Simulation summary

formula, space group, theory, remark, bulk/shear modulus ratio, vl [km/s], transverse wave speed cT [km/s], average elastic wave velocity vm [km/s], characteristic Debye temperature Θ [K], minimum lattice contribution to the thermal conductivity [W m-1 K-1]
lutetium manganese germanide LuMn6Ge6, No. 191, r2SCAN meta-GGA, "metallic, and in good metals electrons carry most of the heat", 1.38, 5.68, 3.45, 3.81, 467, 1.2